Simulation summary

Ti3Fe2 (P4/mmm) by DFT (r2SCAN) -> ε′(633 nm) 15, Im(ε) at 633 nm 32
HfZrNiAs (P2₁/m) by DFT (r2SCAN) -> ε′(633 nm) 2.9, Im(ε) at 633 nm 15
Cu2Hg2SF6 (Fd-3m) by DFT (r2SCAN) -> ε′(633 nm) 3.2, Im(ε) at 633 nm 0.77
Mg₆ZrBi (Amm2) by DFT (r2SCAN) -> ε′(633 nm) -7.0, Im(ε) at 633 nm 30
Er₆Ni₂Ga (Immm) by DFT (r2SCAN) -> ε′(633 nm) -3.7, Im(ε) at 633 nm 21
NiRh₂Ir₂ (Immm) by DFT (r2SCAN) -> ε′(633 nm) -31, Im(ε) at 633 nm 38
Y₂RhCu (P4/mmm) by DFT (r2SCAN) -> ε′(633 nm) -5.0, Im(ε) at 633 nm 10
La₂PtAl₆ (P3̄m1) by DFT (r2SCAN) -> ε′(633 nm) -3.4, Im(ε) at 633 nm 24
CuAu₈Ga₂ (C2/m) by DFT (r2SCAN) -> ε′(633 nm) -11, Im(ε) at 633 nm 15
CaAgGe2 (Pnma) by DFT (r2SCAN) -> ε′(633 nm) 7.7, Im(ε) at 633 nm 15
La₆SbSe₅ (C2/m) by r²SCAN+rVV10 -> ε′(633 nm) 1.5, Im(ε) at 633 nm 2.4
Sr₂RhPt₃Zn₄ (P4̄m2) by DFT (r2SCAN) -> ε′(633 nm) -7.3, Im(ε) at 633 nm 20
CaHg2 (P6/mmm) by DFT (r2SCAN) -> ε′(633 nm) -14, Im(ε) at 633 nm 17
Y₄Sb₃Te (Pm3̄m) by r²SCAN+rVV10 -> ε′(633 nm) 8.6, Im(ε) at 633 nm 7.7
AuTa2S4 (Imm2) by DFT (r2SCAN) -> ε′(633 nm) 8.5, Im(ε) at 633 nm 6.5
HfZr₅Ru₄ (P4/mmm) by DFT (r2SCAN) -> ε′(633 nm) 6.0, Im(ε) at 633 nm 26
ScAu₈Zn₂ (C2/m) by DFT (r2SCAN) -> ε′(633 nm) -14, Im(ε) at 633 nm 23
BaMgRu₂Ge₂ (P4mm) by DFT (r2SCAN) -> ε′(633 nm) 7.8, Im(ε) at 633 nm 13
ScHfIr (Pnma) by DFT (r2SCAN) -> ε′(633 nm) 6.3, Im(ε) at 633 nm 17
LaY3Se4 (Pm-3m) by r²SCAN+rVV10 -> ε′(633 nm) -4.3, Im(ε) at 633 nm 2.5
TiMn₂GaC₂ (P6₃/mmc) by DFT (r2SCAN) -> ε′(633 nm) 7.6, Im(ε) at 633 nm 25
TaZn2In (P4/mmm) by DFT (r2SCAN) -> ε′(633 nm) 12, Im(ε) at 633 nm 17
NbMo (Imma) by DFT (r2SCAN) -> ε′(633 nm) -1.9, Im(ε) at 633 nm 26
ZrPtZnIn (F-43m) by DFT (r2SCAN) -> ε′(633 nm) 3.9, Im(ε) at 633 nm 15